Crystal & Space group & Case & Method & Workfunction [eV] \\
\hline
LaPdAuAg & R3m & (11-20) surface, 9.2 Å film & r²SCAN+SOC & 3.9 \\
tetragonal Ca-Ag-In compound CaAg$_3$In & No. 107 & (100)-oriented surface, 10.3 Å thick & r²SCAN+SOC & 3.6 \\
tetragonal Ag-Cu compound Ag$_3$Cu$_2$ & No. 123 & (110)-oriented surface, 8.0 Å thick & r²SCAN+SOC & 4.3 \\
TiMoSi & Pnma & (001) surface, 16.1 Å film & r²SCAN+D3(BJ)-ATM & 4.4 \\
W-Cr compound WCr & - & (001)-oriented film, thickness ≈ 12 Å, Ta substituted for the outermost W & DFT (PBEsol) & 4.4 \\
tetragonal La-Zr-Ga compound LaZr$_2$Ga$_2$ & No. 139 & (100)-oriented surface, 4.3 Å thick & DFT (PBEsol) & 3.4 \\
tetragonal Pt-Ni-Cu compound PtNi$_2$Cu$_5$ & No. 139 & (100)-oriented surface, 9.0 Å thick & DFT (PBEsol) & 5.0 \\
orthorhombic zirconium indium antimonide (ZrInSb$_2$) & No. 38 & (010)-oriented surface, 7.9 Å thick & r²SCAN+SOC & 4.4 \\
Ti3VC2Sb2 & P3m1 & (11-20) surface, 8.0 Å film & r²SCAN+SOC & 4.1 \\
Pd4AuSn & C2/m & (100) surface, 12.5 Å film & DFT (PBEsol) & 4.6 \\
Ca2Cu3Zn & P63/mmc & (10-10) surface, 9.2 Å film & HSE06 hybrid DFT & 2.6 \\
orthorhombic Sc-Co-Ag compound Sc$_3$CoAg$_2$ & No. 65 & (010)-oriented surface, 20.5 Å thick & HSE12s & 3.4 \\
tetragonal Fe-Ir-Ni compound FeIr$_2$Ni & No. 119 & (100)-oriented surface, 7.3 Å thick & DFT (PBEsol) & 5.1 \\
tetragonal Ca-Zr-Ir compound CaZrIr$_2$ & No. 123 & (110)-oriented surface, 9.1 Å thick & DFT (PBEsol) & 3.8 \\
monoclinic ruthenium osmium telluride (RuOsTe$_4$) & No. 10 & (110)-oriented surface, 6.4 Å thick & DFT (PBEsol) & 4.6 \\
orthorhombic palladium fluoride (PdF$_4$) & No. 64 & free-standing 2D crystal, 1 layer thick & r²SCAN+D3(BJ)-ATM & 9.6 \\
orthorhombic titanium manganese antimonide (TiMnSb) & No. 62 & (001)-oriented surface, 11.7 Å thick & DFT (PBEsol) & 4.3 \\
trigonal HfZrAsP & No. 164 & (11$\bar{2}$0)-oriented surface, 3.7 Å thick & HSE06 hybrid DFT & 4.6 \\
Ba2GaSnAs & P21/m & (100) surface, 15.0 Å film & DFT (PBEsol) & 3.0 \\
hexagonal Ti-In compound Ti$_2$In & No. 194 & (11$\bar{2}$0)-oriented surface, 9.4 Å thick & HSE06 hybrid DFT & 4.5 \\
orthorhombic Mg-Sc-Ni compound MgScNi & No. 63 & (001)-oriented surface, 9.4 Å thick & r²SCAN+rVV10 & 3.6 \\
CaSc4Ni5 & P4/mmm & (110) surface, 4.5 Å film & DFT-LDA & 3.1 \\
RbVBr3 & - & (10-10) film, about 13 Å thick, with Cs for the outermost Rb & DFT-LDA & 2.3 \\
hexagonal Ni$_2$PTe$_2$ & No. 194 & free-standing 2D crystal, 3L & r²SCAN+D3(BJ) & 4.5 \\
Nb4Mo & I4/m & (110) surface, 20.6 Å film & optB86b-vdW & 3.9 \\
ZrAuZn2 & Fm-3m & (110) surface, 6.7 Å film & r²SCAN+SOC & 4.3 \\
tetragonal Ca-Ag-In compound Ca$_3$AgIn$_2$ & No. 123 & (110)-oriented surface, 5.2 Å thick & vdW-DF3-opt2 & 3.2 \\
tetragonal Y-Cu-Al compound YCu$_4$Al$_2$ & No. 139 & (101)-oriented surface, 11.9 Å thick & r2SCAN meta-GGA & 4.7 \\
cobalt selenide (CoSe$_2$) & - & (001)-oriented film, thickness ≈ 10 Å, Te substituted for the outermost Se & r2SCAN meta-GGA & 5.1 \\
MoPAs & C2/m & (110) surface, 11.8 Å film & DFT (PBEsol) & 4.8 \\
trigonal yttrium zirconium nitride (YZr$_2$N$_3$) & No. 164 & (11$\bar{2}$0)-oriented surface, 9.8 Å thick & DFT-LDA & 2.4 \\
Li & - & (0001)-oriented film, slab thickness of about 15 Å & TASK & 3.1 \\